DFT results

We ran r²SCAN on ScIr2B2 (I4/mmm) and found that its net magnetic moment μ is 0.0 Bohr magnetons per atom.